Calculated properties

- cubic MgFeIr2 (Fm-3m, no. 225): DFT-r2SCAN site-resolved magnetic moment (Fe) 3.42 μ_B, site-resolved magnetic moment (Ir) 0.47 μ_B